- S4 Se4 Sn3 Ta1 (P2/m), Br-for-Se substitution (Br_{Se}) (next to 3 Sn), 1 in 8: r²SCAN+D3(BJ) lattice constant a 6.584 angstrom, lattice constant b 3.692 angstrom, cell parameter along the c axis 12.07 angstrom, mean dopant–neighbour distance over the 3 closest atoms 2.867 angstrom, relative variation of the volume per atom 0.949 %
- Co1 Mo4 Ta5(110) slab (P4/mmm), 4.5 Å film: EAM (force field) surface energy 2.11 J/m^2
- PdAu2Zn2 (R-3m): DFT (PBEsol) DOS near E_F (about ±0.2 eV) 0.220 states/eV per atom, G_VRH 40.20 GPa, aggregate Young's modulus Y (VRH) 110.9 GPa, C11 247.1 GPa, C12 136.9 GPa, C13 113.0 GPa
- Bi2 Ge1 Rh3 (Cm), Pb-for-Bi substitution (Pb_{Bi}), 1 in 12: PET-OMAD-S (machine-learned potential) substitution energy E_sub 0.21 eV
- As2 Fe5 Sb2 (Imm2): r2SCAN meta-GGA calculated band gap 0.00 eV
- Cr2 In1 Se4 (I4₁/amd), Cd-for-In substitution (Cd_{In}), 1 in 4: DFT-LDA DOS near E_F (about ±0.4 eV) 0.309 states/eV per atom, spin polarization near the Fermi level 40.64 %, total magnetic moment per cell 25.5 μB, largest atomic spin magnetic moment 3.420 μB
- Cd1 Hg5 Te6 (P1), Au-for-Hg substitution (Au_{Hg}) (site 3 of 5), 1 in 10: r2SCAN meta-GGA lattice constant a 4.609 angstrom, lattice constant b 8.001 angstrom, cell parameter along the c axis 12.28 angstrom, mean dopant–neighbour distance over the 4 closest atoms 2.727 angstrom, relative variation of the volume per atom -1.627 %
- Cu2 Hf1 Se3(110) slab (C2/m), 11.2 Å film: HSE06 hybrid DFT calculated band gap 1.73 eV
- Ba2 F6 Mg1(100) slab (I4/mmm), 6.0 Å film: HSE06 hybrid DFT mean nearest-neighbour distance 2.195 angstrom, distance between the top and bottom atomic planes of the slab 5.937 angstrom, minimum nearest-neighbour distance 1.906 angstrom
- Ga2 La1 Pd2 Sc1(101̄0) slab (P3̄m1), 11.5 Å film: vdW-DF (remark: doubtful) DOS near E_F (about ±0.2 eV) 0.847 states/eV per atom
- Al2 Ga1 O6 Sc1 (R3): SevenNet-0 (machine-learned potential) compression modulus 205 GPa
- Ga1 P1 Sr1 (Pnma): DFT (PBEsol) (remark: without LO-TO splitting) ω_max(Γ) 301 cm^-1